First-principles data

Compound & System & Method & Remark & Result \\
\hline
low-density amorphous InGaZnO$_{4}$ (5.24 g/cm³) & defect-free & r2SCAN ΔSCF & such values missed their lab check; a learned potential made the glass & change in the mean binding-energy difference O 1s less Ga 2p (relative to crystalline β-Ga2O3, mean over 8 quenched samples) -0.23 eV; change in the mean binding-energy difference O 1s less Ga 2p (relative to crystalline β-Ga2O3, lowest of 8 quenched samples) -0.27 eV; change in the mean binding-energy difference O 1s less Ga 2p (relative to crystalline β-Ga2O3, highest of 8 quenched samples) -0.14 eV; scatter (1σ) of the change in the mean binding-energy difference O 1s less Ga 2p (over 8 quenched samples) 0.05 eV; change in the mean binding-energy difference O 1s less In 3d (relative to crystalline In2O3, mean over 8 quenched samples) 0.16 eV; change in the mean binding-energy difference O 1s less In 3d (relative to crystalline In2O3, lowest of 8 quenched samples) 0.03 eV \\
amorphous Ga-Zn oxide (Ga:Zn = 1:2) & defect-free, quenched sample 2 & r2SCAN ΔSCF & such values missed their lab check; a learned potential made the glass & change in the mean binding-energy difference O 1s less Ga 2p (relative to crystalline β-Ga2O3) -0.19 eV; change in the mean binding-energy difference O 1s less Zn 2p (relative to crystalline ZnO) -0.35 eV \\